Fe2Ir [Cmcm] / DFT (r2SCAN) / formation energy -0.2 eV per atom
cubic Ca6O8V [Fm-3m, cubic] / r2SCAN+U / formation energy -3.1 eV per atom
trigonal P2S6SnTl2 [P-3m1, trigonal] / r2SCAN+rVV10 / formation energy -0.4 eV per atom
cubic PbPtSe [P2_13, cubic] / vdW-DF3-opt2 / formation energy -0.4 eV per atom
hexagonal CdGaNd [P6_3mc, hexagonal] / DFT (r2SCAN) / formation energy -0.6 eV per atom
ErAs [Fm-3m] / DFT (r2SCAN) / formation energy -1.8 eV per atom [experiment: formation enthalpy -75.6 kcal/mol (NaCl structure)]
monoclinic Rb2S7Sb4 [P2_1/c, monoclinic] / HSEsol / formation energy -0.6 eV per atom
La5V2O12 [C2] / r2SCAN+U / formation energy -3.4 eV per atom
monoclinic AlGaLi2Ni2O6 [C2, monoclinic] / r2SCAN+U / formation energy -2.2 eV per atom
orthorhombic Cu3Er2RbS5 [Cmcm, orthorhombic] / DFT (r2SCAN) / formation energy -1.5 eV per atom
rhombohedral Dy6IrO12 [R-3, rhombohedral] / DFT (r2SCAN) / formation energy -3.3 eV per atom
MnFeB2 [Pmc21] / DFT (r2SCAN) / formation energy -0.4 eV per atom